First-principles data

Task: estimate the HSE06 on r²SCAN+rVV10 geometries result for the 180° ferroelectric domain wall parallel to (010) in the polar orthorhombic (Pca2_1) phase of ZrO2 (under +1% biaxial strain in the plane perpendicular to the polar axis, tetragonal pattern retained, polar layers displaced by ½ unit cell) (remark: not checked against measurements).
Answer: calculated band-gap energy (of a single domain, on the supercell's k-mesh) 5.52 eV, calculated band-gap energy (with the walls, on the supercell's k-mesh) 5.52 eV, VBM shift relative to a single domain 0.03 eV and conduction band edge energy referenced to the single-domain conduction band edge 0.03 eV